NbTi5C6 (P-3m1, trigonal), -1.5% uniaxial strain parallel to [0001]
functional: AM05
density of electronic states g(E) within roughly 0.4 eV on either side of the Fermi level: 0.224 states/eV per atom